orthorhombic V4Si2C (Pbam, #55); r2SCAN meta-GGA; lowest principal value of ρ_e-ph at room temperature from r2SCAN with any correction for spin-orbit interaction: 35.52 uOhm cm
B20 RhGe (P213); r2SCAN meta-GGA; lowest principal value of ρ_e-ph at room temperature from r2SCAN with any correction for spin-orbit interaction: 56.57 uOhm cm
rhombohedral Y4N3 (R-3m, #166); r2SCAN meta-GGA; lowest principal value of ρ_e-ph at room temperature from r2SCAN with any correction for spin-orbit interaction: 21.63 uOhm cm
trigonal Li3Cu2Al4 (P-3m1, #164); r2SCAN meta-GGA; lowest principal value of ρ_e-ph at room temperature from r2SCAN with any correction for spin-orbit interaction: 5.67 uOhm cm
orthorhombic La2Ni2Si (Immm, #71); r2SCAN meta-GGA; lowest principal value of ρ_e-ph at room temperature from r2SCAN with any correction for spin-orbit interaction: 73.80 uOhm cm
V8Rh (R-3), spin-orbit: if heavy; r2SCAN meta-GGA; lowest principal value of ρ_e-ph at room temperature from r2SCAN with any correction for spin-orbit interaction: 24.27 uOhm cm; ρ_max/ρ_min over directions (r2SCAN, SOC-corrected where applicable): 1.17; r2SCAN Ziman electron-phonon resistivity at 77 K, SOC-corrected where applicable: 2.67 uOhm cm; (1/ρ)(dρ/dT) of the phonon-limited resistivity at room temperature in r2SCAN with any SOC correction: 0.389 % per K; electron momentum relaxation time at room temperature (Drude model): 7.51 fs; r2SCAN plasma frequency: 5.05 eV
hexagonal SrPd5 (P6/mmm, #191); r2SCAN meta-GGA; lowest principal value of ρ_e-ph at room temperature from r2SCAN with any correction for spin-orbit interaction: 17.37 uOhm cm
C54 TiSi2; r2SCAN meta-GGA; lowest principal value of ρ_e-ph at room temperature from r2SCAN with any correction for spin-orbit interaction: 10.33 uOhm cm
trigonal Mo2C (P-31m, #162); r2SCAN meta-GGA; lowest principal value of ρ_e-ph at room temperature from r2SCAN with any correction for spin-orbit interaction: 48.16 uOhm cm
Sc3Ti5N8 (R-3m); r2SCAN meta-GGA; lowest principal value of ρ_e-ph at room temperature from r2SCAN with any correction for spin-orbit interaction: 24.09 uOhm cm
tetragonal BaMg9Cd2 (I4_1/amd, #141); r2SCAN meta-GGA; lowest principal value of ρ_e-ph at room temperature from r2SCAN with any correction for spin-orbit interaction: 27.35 uOhm cm
orthorhombic SmPd2Ga (Pnma, #62); r2SCAN meta-GGA; lowest principal value of ρ_e-ph at room temperature from r2SCAN with any correction for spin-orbit interaction: 35.71 uOhm cm